AlVTe4, sheet by PBE → electron work function 4.89 eV
Se1 Zn1 (space group R3m), keeping the ZnS lattice by LDA → conduction-band effective mass 0.12 m0; vs lab value: unstrained Se1 Zn1 (zincblende, F-43m): electron mass 0.14 m_e (300 K)
Co1 Cr1 Ru1 Si1 (space group F-43m) by MACE-MPA-0 (machine-learned potential) → bulk elastic modulus 219 GPa
Al1 H1 O2, nanosheet by PBE → valence band maximum below the vacuum level 5.76 eV
GaAlAsSb (space group R3m), +2% biaxial strain in the (0001) plane by PBE → calculated smallest valence-to-conduction band gap at the same k-point 0.215 eV
Cd2 S1 Te1 (space group P3m1) by PBE+D3 → bulk elastic modulus 46 GPa
Cs2 F6 Fe1 Li1 (space group P-3m1), keeping the Rb$_{2}$LiFeF$_{6}$ lattice by r2SCAN → calculated electronic band gap 2.63 eV
Co1 Mn1 Se2 Zr2 (space group R3m) by PBE → average volume per atom 16.8 Å³/atom
Ge1 Si1 (space group Cc) by PBEsol → average volume per atom 21.4 Å³/atom
Ni1 Si2 (space group Fm-3m) by vdW-DF-C09 → density of states within about 0.2 eV of the Fermi energy 0.291 states/eV per atom, mean carrier speed at the Fermi energy 6.923 10⁵ m/s
In1 P1, -1% biaxial strain parallel to (001) by Vashishta (force field) → strain energy 1.530 meV per atom, average of the two in-plane principal stresses (tension taken as positive) -0.978 GPa
C1 Nb1 Si1 Ti1 (space group R3m) by PBE → lattice parameter a 3.081 Å, unit cell dimension c 19.95 Å, volumetric mass density 5.495 g/cm³, mean NN distance 2.290 Å
Pt1 Si1 (space group P6$_{3}$mc) by PBE → volumetric mass density 9.481 g/cm³, mean NN distance 2.344 Å, lattice parameter a 3.592 Å, unit cell dimension c 6.995 Å, shortest Pt–X distance (X any atom) 2.344 Å; vs lab value: Pt1 Si1 (orthorhombic, Pnma): density 12.4 g/cm³ (298 K)
N2 Ta1 V1 (space group P3m1), -3% biaxial strain parallel to (0001) by LAK → density of states within about 0.2 eV of the Fermi energy 0.253 states/eV per atom, mean carrier speed at the Fermi energy 2.819 10⁵ m/s
Cd2SeTe (space group R3m) by PBEsol → minimum optical phonon frequency ω$_{min}$ at the Γ point (imaginary modes negative) 30.56 cm^-1
Li2 Mn3 O8 Ti1 (space group Cmc2$_{1}$) by PBE+U → heat of formation -2.40 eV per atom
CdMnSSe (space group Cm), +3.6% shear strain between [010] and [001] by HSEsol → net magnetic moment μ 0.00 μB per atom
Cd6 S2 Se3 Te1 (space group P2) by PBE (remark: doubtful: the gap is so narrow that the bands may be crossed or inverted) → calculated electronic band gap 0.07 eV
Mn2 Se1 Te1 (space group P-6m2) by PBEsol (remark: doubtful) → density of states within about 0.2 eV of the Fermi energy 0.102 states/eV per atom
LaLuAl2O6 (space group P4/mmm) by r2SCAN+D3(BJ)-ATM → average volume per atom 10.2 Å³/atom
hexagonal LaCl3 (space group P63/m), at 8 GPa by PBEsol → average volume per atom 21.9 Å³/atom
SnSi3CGe3 (space group Pmm2), -2.4% biaxial strain in the (001) plane by PBEsol → density of states within about 0.2 eV of the Fermi energy 0.217 states/eV per atom, strain energy 10.35 meV per atom, average of the two in-plane principal stresses (tension taken as positive) -3.590 GPa
HfSnSe4 (space group I41/a) by PBEsol → heat of formation -0.70 eV per atom
In4PAs3 (space group I-42m) by PBE → average volume per atom 28.8 Å³/atom